Simulation summary

an O vacancy near the interface of amorphous ZrO2 on amorphous Al2O3, 4.2 Å into the amorphous ZrO2 from interface 1, at a site bonded to 3 Zr; HISS (remark: one site in one model; the glass itself may hold the carrier; the same calculation in HSE06 missed its lab check); +1/0 CTL referenced to the VBM of amorphous ZrO2 4.97 eV; 0/-1 CTL referenced to the VBM of amorphous ZrO2 5.36 eV; -1/-2 CTL referenced to the VBM of amorphous ZrO2 5.54 eV